{"compound": "KMg4P3", "space_group": "R-3m", "method": "PBEsol+D3", "volume [Å³ per atom]": 22.7}
{"compound": "open-framework silicon (Si24)", "system": "-0.8% [010] uniaxial strain", "method": "BEEF-vdW", "lowest optical phonon at the zone centre (negative if imaginary) [cm⁻¹]": 54.53}